DFT results

Compound & System & Functional & Remark & Ru–H bond length [angstrom] & Smallest bonded Ru–Ru distance [angstrom] & Longest Ru-Ru bond distance [angstrom] \\
\hline
clean (0001) surface of ruthenium & surface Ru atom (bonded to 2 H and 9 Ru; level with the adsorbate-free surface's top heavy atom) beside reacted H2 (split into 2 × H (on Ru)), adsorbate coverage of 0.99 per nm² & r²SCAN+rVV10 & other products may be lower & 1.89 & 2.61 & 2.74 \\